Calculated properties

gas-phase TS for protolytic formation of Hf(OH)4 from Hf(OH)3I and H2O with release of HI, via the spin-singlet route by ωB97X-D3(BJ) => H···I separation in the nascent bond 1.71 angstrom, Mayer bond order of the forming H-I bond 0.78
4H-SiC (P6_3mc), As-Cl pair (As_Si–Cl_C), hexagonal-site C plus hexagonal-site Si, spin moment 0 μB at q = 0, 1 μB at q = -1 by r2SCAN meta-GGA (remark: a lower electronic state was found; depends on the cell's size; one charge would lose its carrier to a band; such values missed their lab check) => photoluminescence linewidth at 0 K for recombination of a valence-band hole with the defect in charge state -1 0.37 eV
wurtzite GaN, Fe-Si pair (Fe_Ga–Si_Ga), charge +1, spin 5/2, about C1 symmetry, nucleus: N with 3 Ga at 1.94 to 1.96 Å and 1 Fe at 1.96 Å, 1.96 Å from the atom with the most spin by r2SCAN on HSE06 geometries => e²Qq/h (¹⁴N) -0.72 MHz, spin-up minus spin-down electron count in the atom's Voronoi cell 0.197 electrons
uncovered Ni(100) surface, etch step CH3Cl(g) → CH3 (on 2 Ni) + Cl (on 4 Ni) (CH3Cl breaking its C-Cl bond), surface area of 0.96 nm² per cell by transition-state theory on RPBE//r2SCAN+rVV10 (remark: not checked against measurements) => lg(r/s⁻¹) per free surface site at 600 °C, starting from the gas at a pressure of 1 Torr 0.3